Computed values

## ScAlO3 perovskite in Pnma, Mg on Al's site
r²SCAN with HSE06 band edges results
remark: further charges may be stable
zero phonon line (electron capture at charge 0): 5.73 eV
relaxation energy (electron capture at charge 0): 1.34 eV
mean phonon energy (electron capture at charge 0): 62 meV
lower bound on the Huang Rhys factor (electron capture at charge 0): 21.7
classical barrier to nonradiative capture (electron capture at charge 0): 3.57 eV
emission peak if radiative (electron capture at charge 0): 4.38 eV